Simulation summary

formula  space group  case  theory  remark  result
Co11Pb3Si2  No. 123  -  PBEsol  -  volume 13 Å³/atom
CaNiAsN  No. 129  (100) face, 5.5 Å slab  HSE06  -  density of states within about 0.2 eV of the Fermi level 0.257 states/eV per atom
Y5Ir2Pb  Fmmm  neutral Ir vacancy (site 2 of 2), 32-atom cell  r2SCAN+SOC  -  density of states within about 0.4 eV of the Fermi level 0.876 states/eV per atom
TiMnS4  No. 10  iodine at the sulfur position (next to 1 Mn and 2 Ti), sublattice concentration 1/24  r²SCAN  -  density of states within about 0.4 eV of the Fermi level 0.250 states/eV per atom; spin polarisation near the Fermi level 52.56 %; net spin moment of the cell 19 μB; largest spin moment on one atom 3.310 μB
Cs2AgCuO4  No. 38  (010) face, 7.8 Å slab  HISS  doubtful: it includes the strain energy of another functional's geometry  surface energy 0.2 J/m2
Li2O (lithia)  No. 136  (100) face, 10.7 Å slab  MACE-MPA-0 (machine-learned potential)  -  surface energy 0.9 J/m2
K2MgH4  No. 139  (100) face, 10.0 Å slab  HSE12s  -  ionization energy 4.2 eV
HfZr2CN2  No. 139  (001) face, 13.8 Å slab  PBEsol  -  density of states within about 0.2 eV of the Fermi level 0.258 states/eV per atom
RuIn3  P42/mnm  (100) surface, 10.5 Å film  r²SCAN  -  calculated band gap 0.0 eV
Cd4HgSeTe4  No. 82  -  r2SCANh  -  calculated band gap 1.2 eV
Sr2Ag3ZnAl4  No. 21  cadmium at the silver position (4-fold site), sublattice concentration 1/9  LDA  -  density of states within about 0.4 eV of the Fermi level 0.464 states/eV per atom
Hf3MoRu2  P4/mmm  (110) surface, 9.1 Å film  PBEsol  -  density of states within about 0.2 eV of the Fermi level 1.077 states/eV per atom
GdSI  No. 59  -  HSEsol  -  calculated band gap 3.1 eV
TiCoNiZn  No. 216  (110) face, 10.2 Å slab  r²SCAN  -  surface energy 2.1 J/m2
Nb8Pd  -  (001) film, about 14 Å thick ({110} on the underlying cubic axes), with Ta for the outermost Nb  LDA  -  density of states within about 0.2 eV of the Fermi level 1.016 states/eV per atom
TiRh2Si  I4/mmm  neutral Ti-on-Rh antisite, 32-atom cell  r²SCAN  -  mean outward shift of the defect site's first shell of neighbours 0.021 Å; largest shift of a host atom 0.138 Å
Zn3Se2Te  I-4m2  Bi substituting for Se, 1 in 10  PBE0  -  calculated gap between filled and empty levels 0.989 eV; net spin moment of the cell 1 μB; largest spin moment on one atom 0.263 μB
PtSTe  No. 11  (001) face, 13.4 Å slab  PBEsol  -  density of states within about 0.2 eV of the Fermi level 0.300 states/eV per atom
CdAl2S3Se  No. 1  neutral cadmium vacancy, relative to the pure elements, supercell of 35 atoms  r2SCAN+D4  doubtful: it includes the strain energy of another functional's geometry  formation energy 4.4 eV
Ca2Nb2O7 (calcium pyroniobate)  No. 227  chromium at the niobium position, sublattice concentration 1/8  PBEsol  -  net spin moment of the cell 1 μB; largest spin moment on one atom 1.032 μB
Sc4PtZn2Ga  R-3m  neutral Zn-on-Sc antisite (8-fold site), 32-atom cell, from the pure elements  r²SCAN  -  formation energy 1.2 eV
PbMnBr4  No. 10  2D form, 1L  HISS  -  net magnetic moment 0.8 μB/atom
SrPtAgGa2  P4/nmm  -  PET-OMat-S (machine-learned potential)  -  shear modulus (Hill average) 15.70 GPa; Young's modulus (Hill average) 43.92 GPa; elastic constant C11 110.7 GPa; elastic constant C12 37.74 GPa; elastic constant C13 67.50 GPa; elastic constant C33 86.14 GPa
La4NP2Sb  No. 63  -  MACE-MPA-0 (machine-learned potential)  -  formation energy -1.4 eV/atom